alpha-alumina in R-3c, substitutional Ge impurity at the Al site complexed with a substitutional C impurity at the Al site, charge -1, spin 1/2, about C3 symmetry, nucleus: O with 4 Al at 1.84 to 1.98 Å, 4.13 Å from the atom with the most spin, mean of 3 alike; DD-PBE0 on HSE06 geometries (remark: this charge is never the stable one); isotropic ¹⁷O hyperfine coupling a -4.12 MHz; axial ¹⁷O hyperfine coupling b (A∥ = a + 2b) -0.67 MHz; quadrupole coupling eQVzz/h of ¹⁷O 2.31 MHz; net spin on the atom (in its Voronoi cell) 0.004 electrons
monoclinic hafnium oxide in P21/c, substitutional Ta impurity at the Hf site complexed with a substitutional Lu impurity at the Hf site, charge +1, spin 1/2, about C1 symmetry, nucleus: O with 3 Hf at 2.06 to 2.16 Å, 2.65 Å from the atom with the most spin; DD-PBE0 on HSE06 geometries; isotropic ¹⁷O hyperfine coupling a -11.6 MHz; axial ¹⁷O hyperfine coupling b (A∥ = a + 2b) -12.9 MHz; net spin on the atom (in its Voronoi cell) 0.076 electrons
beta-gallium oxide in C2/m, missing Ga atom, charge +1, spin 1, on the Ga site with 4 O at a mean 1.84 Å, about C1 symmetry, nucleus: O with 1 O at 1.31 Å and 1 Ga at 2.17 Å, 6.62 Å from the atom with the most spin; PBEsol on HSE06 geometries (remark: a lower, rearranged state exists; the state is in doubt); isotropic ¹⁷O hyperfine coupling a -11.8 MHz; axial ¹⁷O hyperfine coupling b (A∥ = a + 2b) -44.0 MHz; quadrupole coupling eQVzz/h of ¹⁷O 14.3 MHz; net spin on the atom (in its Voronoi cell) 0.528 electrons
baddeleyite (zirconia), missing O atom complexed with a substitutional Al impurity at the Zr site, charge +2, spin 1/2, on the O site with 3 Zr at a mean 2.09 Å, about C1 symmetry, nucleus: O with 3 Zr at 2.07 to 2.16 Å, 2.76 Å from the atom with the most spin; HSE06; isotropic ¹⁷O hyperfine coupling a -6.07 MHz; axial ¹⁷O hyperfine coupling b (A∥ = a + 2b) -3.54 MHz; quadrupole coupling eQVzz/h of ¹⁷O -0.83 MHz; field-gradient asymmetry η 0.35; net spin on the atom (in its Voronoi cell) 0.018 electrons; net s spin on the atom (in its PAW sphere) 0.001 electrons